{"formula": "Y₄RuPt₃", "sg": "P4/mmm, tetragonal", "case": "Hf_Y center (14-fold site), 1 in every 16 substituted", "xc": "r2SCAN+SOC", "remark": "doubtful: it includes the strain energy of another functional's geometry", "energy of substitution [eV]": -0.17}